Computed values

DFT (PBEsol) predicts that a film with its surfaces parallel to the (100) planes of Al7Ca3Mg2 (around 14 Å in thickness, indices relative to the ordered structure's axes, outermost Al exchanged for Sn) (remark: doubtful: a label or description may not fit the structure that was computed) has an E_vac − EF of 3.46 eV.